DFT results

We ran HSE06 hybrid DFT on monoclinic K2Si2O5 [C2/c, #15] and found that its calculated bandgap energy is 6.0 eV.

When rhombohedral BiCdI2 [R-3m, #166] is calculated with HSE06 hybrid DFT, the calculated bandgap energy is 0.5 eV.

When rhombohedral YTh [R-3m, #166] is calculated with r2SCAN meta-GGA, the calculated bandgap energy is 0.0 eV.

We ran HSE06 hybrid DFT on orthorhombic NaLiPdSe2 [Cmc21, #36] and found that its calculated bandgap energy is 1.2 eV.

We ran HSE06 hybrid DFT on orthorhombic GeAsSe [Cmc21, #36] and found that its calculated bandgap energy is 1.6 eV.

We ran rev-vdW-DF2 on tetragonal HfI [P4/nmm, #129] and found that its calculated bandgap energy is 0.0 eV.

When NaInBr2 [Cmcm] is calculated with r2SCAN+rVV10, the calculated bandgap energy is 1.1 eV.

When hexagonal Cr4NbN5 [P-6m2, #187] is calculated with HSE06 hybrid DFT, the calculated bandgap energy is 0.7 eV.

We ran GW (G0W0@r2SCAN) on orthorhombic NbNS [Pmmn, #59] (start: r²SCAN) and found that its calculated bandgap energy is 1.0 eV.

When monoclinic Tm3ScTe6 [C2/m, #12] is calculated with r2SCAN meta-GGA (remark: 4f levels left out), the calculated bandgap energy is 0.6 eV.

When cubic ordered K0.25Na0.75H [Pm-3m, #221] is calculated with HSE06 hybrid DFT, the calculated bandgap energy is 4.0 eV.

We ran DFT (PBEsol) on hexagonal Rh3InPb2 [P-6m2, #187] and found that its calculated bandgap energy is 0.0 eV.

When rhombohedral Li2AlB4 [R-3m, #166] is calculated with r2SCAN meta-GGA, the calculated bandgap energy is 0.0 eV.

We ran r2SCAN meta-GGA on cubic NaYPd2 [Fm-3m, #225] and found that its calculated bandgap energy is 0.0 eV.

When orthorhombic K2GeAs2 [Ibam, #72] is calculated with DD-r2SCANH with spin-orbit coupling, the calculated bandgap energy is 2.0 eV.

When monoclinic CrFeAs4 [P2/m, #10] is calculated with r2SCAN meta-GGA, the calculated bandgap energy is 0.0 eV.